Simulation summary

Compound & Symmetry & Case & Theory & Calculated band gap [eV] \\
\hline
Nb-In compound Nb$_8$In & I4/mmm, no. 139 & - & optB88-vdW & 0.00 \\
HfTa5W6 & Immm & (001) surface, 13.7 Å film & r²SCAN+SOC & 0.00 \\
NaClF$_2$(10$\bar{1}$0) surface & R$\bar{3}$m, no. 166 & 8.6 Å film & HSE & 3.65 \\
La2Pd2In & P4/mbm & (100) surface, 11.7 Å film & GGA-PBEsol & 0.00 \\